Compound  Case  Theory  Remark  Log10 of the forward rate constant in s⁻¹ (200 °C)  Log10 of the forward rate constant in s⁻¹ (300 °C)  Log10 of the forward rate constant in s⁻¹ (400 °C)
RhCl(PF3)2* → RhCl(PF3)* + PF3* on Rh(111) precovered with 10.2 Si atoms/nm²  1.57 nm² cell  harmonic transition-state theory on r²SCAN+rVV10//rev-vdW-DF2  the same calculation in rev-vdW-DF2 missed its lab check on clean surfaces' barriers; an adsorbed state may be short-lived; it may split as it lands; the surface itself rearranges; only an estimate, as no saddle converged; the slab's lower magnetic state isn't used; may be too fast, as any rise to the separated fragments isn't counted  6.1  7.1  7.9